Q: What does a mean-field microkinetic model on rev-vdW-DF2 (worse than guessing on published processes) give for thermal ALD of NiSi on Ni/Si-terminated NiSi(010) (axes b < a < c) from Ni(CO)4, then SiH2I2 (doses: 10 Pa for 2 s then 100 Pa for 10 s, with 5 s purges) (remark: this model missed its lab check; growth from the precursor alone may be false; the model has no sink for the precursor's carbon, so any that stays limits growth; saturation is unsure, as dense layers rebuild the surface; unlimited, CVD-like growth from an endless supply of gas, off the film's composition, with solid C favoured)?
A: The net growth per cycle (GPC) of Ni at 100 °C is 12 atoms/nm², the net growth per cycle (GPC) of Si at 100 °C is 0.00 atoms/nm², the net growth per cycle (GPC) of Ni at 200 °C is 150 atoms/nm², the net growth per cycle (GPC) of Si at 200 °C is 0.093 atoms/nm², the net growth per cycle (GPC) of Ni at 300 °C is 1800 atoms/nm² and the net growth per cycle (GPC) of Si at 300 °C is 6.4 atoms/nm².